Task: estimate the DFT-PBEsol result for Sn at the (10-11)[1-210] symmetric tilt grain boundary in hcp Ru (one solute atom per 0.66 nm²) (remark: the same calculation in r2SCAN missed its lab check).
Answer: E_seg at the most favorable segregation site, relative to a substitutional site in bulk Ru (negative if bound) -0.25 eV